First-principles data

LaAuNiZn (No. 160) by DFT-r2SCAN -> density ρ 9.441 g/cm³, mean nearest-neighbor separation 2.679 angstrom, cell parameter a 4.329 angstrom, unit cell dimension c 14.95 angstrom, mean distance d_avg of the 10 nearest atoms from the Au site 2.868 angstrom
ferroelectric lithium tantalate, at 5 GPa by DFT-PBEsol -> min. optical phonon freq. at Γ (imag. as negative) 144.1 cm^-1, lattice thermal conductivity at 300 K, averaged over x, y and z 8.127 W m-1 K-1, phonon thermal conductivity κ_ph in the plane normal to c at 300 K 7.261 W m-1 K-1, c-axis phonon thermal conductivity κ_ph at T = 300 K 9.859 W m-1 K-1, lattice thermal conductivity (κ_xx + κ_yy + κ_zz)/3 at 300 K with one isotope per element 8.144 W m-1 K-1; vs experimental value: LiTaO3 (R3c) at ambient pressure: thermal conductivity 4.2 W/(m K) (single crystal); LiTaO3 (trigonal, R3c) at ambient pressure: thermal conductivity 4.4 W/(m K)